Calculated properties

mBEEF run on PbBiO2Cl [P21/m, no. 11], Ge_Bi, 1 out of 8 (remark: doubtful: it includes the strain energy of another functional's geometry) finished: substitution energy = 0.53 eV
BEEF-vdW run on Ba2SnPbRh2Ge4 [Amm2, no. 38] finished: ΔE_f = -0.49 eV per atom
HSE06 run on CsRbCuAuCl6 [I-4m2, no. 119] finished: ΔE_f = -1.17 eV per atom
GAM run on NaBi2NbO6 [P21/c], (010) surface, 12.1 Å film (remark: doubtful: it includes the strain energy of another functional's geometry) finished: specific surface energy = 0.29 J/m2